formula, case, functional, remark, "back-bond strength as mean ICOHP before modification, Si–C bonds that stay intact at surface Si bonding to 1 added Cl [eV]", "average Si-C back-bond ICOHP after surface modification (unbroken bonds, surface Si with 1 added Cl) [eV]"
"(000-1) face of 4H-SiC with one H on each top C atom, after adsorbing 1.0 HCl units per nm²", surface area of 0.98 nm² per cell, r2SCAN+rVV10, "a rebuilt layer, which a real surface needn't reach; from a provisional projection; on the hexagonally stacked one of this polytype's two terraces", -7.27, -7.30